At the GGA-PBE level, CoCu3 (Cmmm) (uniaxial strain ∥ [100]: +3%, transverse dimensions constant) shows a net moment of 0.33 μB/atom.
At the r²SCAN level, CuMnTiO4 (Imma) shows a net moment of 0.00 μB/atom.
According to GGA-PBE, a free-standing 2D crystal of HfVSe4 (uniaxially strained by +1% along a shortest lattice vector) has a net moment of 0.19 μB/atom.
According to GGA-PBEsol, CoNiAl2 (R3m) (remark: doubtful) has a net moment of 0.29 μB/atom.